Computed values

With transition-state theory on r2SCAN+rVV10, we obtain for the reaction O-InMe2* + H2O → O-InMe(OH)* + CH4 (co-reactant's ligand exchange; following O-H* + InMe3 → O-InMe2* + CH4; the grafted In is bonded to one O and one OH of the surface) on alpha-cristobalite SiO₂ (101) surface, single silanol coverage 4.9 /nm² (surface supercell of 1.63 nm²) (remark: this method missed its lab check on barriers) a base-10 logarithm of the per-site rate (s⁻¹, per free site) of barrier crossing from the gas at 1 Torr and 100 °C of -1.3, a base-10 logarithm of the per-site rate (s⁻¹, per free site) of barrier crossing from the gas at 1 Torr and 200 °C of -0.6, a base-10 logarithm of the per-site rate (s⁻¹, per free site) of barrier crossing from the gas at 1 Torr and 300 °C of -0.1, a base-10 logarithm of the per-site rate (s⁻¹, per free site) of barrier crossing from the gas at 1 Torr and 400 °C of 0.2, a log10(k/s⁻¹) from the adsorbed state at 100 °C of 0.0 and a log10(k/s⁻¹) from the adsorbed state at 200 °C of 2.9.